First-principles data

| Formula | Symmetry | System | Functional | Remark | Result |
|---|---|---|---|---|---|
| bare Cu(111) | - | reaction Hf(NMe2)4 → C8H23HfN4* + H* (by C-H scission; Hf(NMe2)4 = tetrakis(dimethylamido)hafnium) at a full inhibitor layer of benzotriazole (bound by benzotriazole → C6H4N3* + ½ H2; 4.7 per nm²), less one molecule per cell,, 1.48 nm² cell | rev-vdW-DF2//r²SCAN+rVV10 | not checked against measurements; the inhibitors move aside, over an unknown barrier | apparent activation energy relative to the separated reactants 1.04 eV; activation barrier from the adsorbed state 1.57 eV; reaction energy to the adsorbed products, relative to the separated reactants -0.14 eV |
| HO<sub>2</sub>-adsorbed hydroxylated α-Al<sub>2</sub>O<sub>3</sub> (0001) surface, 15.3 bridging OH groups/nm² | - | intact molecule, surface coverage 0.73 nm^-2 | r²SCAN+rVV10 | - | E<sub>def</sub>(surface) 0.14 eV; ΔE<sub>def</sub> of the adsorbate 0.13 eV; interaction energy of the deformed adsorbate and surface -1.25 eV; non-local van der Waals contribution to the adsorption energy -0.12 eV; change in vibrational zero-point energy (ZPE) due to adsorption 0.05 eV; highest normal-mode wavenumber of the adsorbate in the harmonic approximation 2255 cm^-1 |
| gaseous antimony triiodide (SbI3) | - | I atom (bonded to Sb; one of 3 alike), free molecule | r²SCAN ΔSCF on r²SCAN+rVV10 geometries | its lab check passed, but lacked some of these elements | I 3d5/2 binding energy (referenced to the vacuum level, calibrated to one measured line) 626.12 eV; E<sub>B</sub>(I 3d5/2) − E<sub>B</sub>(I 3d5/2, I bonded to H in HI gas) -1.44 eV; I 3d5/2 binding-energy shift excluding final-state relaxation, relative to I bound to H in gaseous HI -0.02 eV; electronic relaxation part of the iodine 3d5/2 XPS shift, referenced to I attached to H in HI vapour -1.42 eV |
| amorphous In-Ga-Zn oxide (In:Ga:Zn = 10:1:1) | - | O atom (bonded to 4 In; 2.55 Å from the defect) at an O vacancy holding two H (charge 0; as two H on metals; the missing O was bonded to 2 In, 1 Ga and 1 Zn; nearest metals Ga at 2.2 Å, Zn at 2.2 Å, In at 2.2 Å, In at 2.3 Å and In at 3.6 Å) | LAK on r²SCAN geometries | such values missed their lab check; a learned potential made the glass | ¹⁷O quadrupole coupling constant (C_Q) 1.99 MHz |
| amorphous Si<sub>3</sub>N<sub>4</sub> with 4.3 NH<sub>2</sub> and 4.3 NH per 100 Å² of surface | - | reaction [C5H7O2]* + MoOF4 → F* + [C5H7O2]MoOF3 at a full inhibitor layer of acetylacetone (enol) (bound by Hacac + NH2* → C5H7O2* + NH3; 3.4 per nm²), less one molecule per cell,, A = 1.16 nm² per cell | r²SCAN+rVV10 | an unconfirmed saddle; one patch of a glass that a learned potential made; the slab has a lower form | reacting Mo···O separation at the transition state 2.10 Å; reacting F···Si separation at the transition state 2.15 Å; reacting Mo···F separation at the transition state 2.04 Å; reacting O···Si separation at the transition state 1.94 Å |
| In adatom on bare GaN(10-10) | - | no reaction with the surface | HSE06+D3(BJ)//r²SCAN+rVV10 | the same calculation in r2SCAN+rVV10 missed its lab check; the program warned about an electronic state | energy released on adsorbing a free atom from vacuum (positive if exothermic) 2.30 eV |
| gaseous GaEtCl | - | name: chloro(ethyl)gallium | ωB97M-V without VV10//ωB97X-D3(BJ) | not checked against measurements | rotationally averaged electronic polarisability in the static limit 11.3 Å3 |
| TaIr | No. 51 | r2SCAN-optimized geometry with lattice parameters b < c < a | r²SCAN + Boltzmann transport with a constant mean free path | not checked against measurements | orbital magnetoresistance with the field perpendicular to the current (three-axis average, field × mean free path = 100 T nm) 2.2 %; orbital magnetoresistance with the field perpendicular to the current (three-axis average, field × mean free path = 1000 T nm) 40 %; orbital Δρ/ρ (B ∥ I, three-axis average, Bℓ = 100 T nm) 0.44 %; orbital Δρ/ρ (B ∥ I, three-axis average, Bℓ = 1000 T nm) 7.3 % |
| α-quartz SiO2 | P3221 | C on O's site next to Mg on Si's site, charge 0, C1 symmetry | r²SCAN | the ground state's spin is unsure | C-O bond distance at the defect site 1.366 Å; net spin magnetic moment 2 μB |
| non-polar orthorhombic Hf<sub>0.5</sub>Zr<sub>0.5</sub>O<sub>2</sub> (space group Pbcn) co-doped with 3.12 cat.% Ga and 3.12 cat.% Ta | - | 0 GPa, Hf<sub>15</sub>Zr<sub>15</sub>GaTaO<sub>64</sub> quasirandom supercell, single configuration | GGA-PBEsol | not checked against measurements | relative energy with respect to the ferroelectric Pca2_1 phase 65.4 meV per formula unit |
| Si-terminated C49-TiSi<sub>2</sub>(021) slab (cell edges a < c < b) with adsorbed SiI<sub>2</sub> | - | - | RPBE//rev-vdW-DF2 | the same calculation in rev-vdW-DF2 missed its lab check on binding energies; an adsorbate has partly split; some starts fell apart, so it may be short-lived | harmonic free energy of adsorption at 10 Pa and 200 °C 0.05 eV; harmonic free energy of adsorption at 10 Pa and 300 °C 0.32 eV; harmonic free energy of adsorption at 10 Pa and 400 °C 0.58 eV |
| gas-phase ion-pair formation e⁻ + Ru(chd)(CO)2 → Ru(chd)(CO)⁻ + CO⁺ + e⁻ | - | chd: 1,3-cyclohexadiene | B2GP-PLYP-D3(BJ)//ωB97X-D3(BJ) | not checked against measurements | thermochemical threshold at 0 K 15.25 eV |